Ti2TaRu3 (P4/mmm) was studied in GGA-PBEsol, where its formation energy per atom equals -0.61 eV atom⁻¹.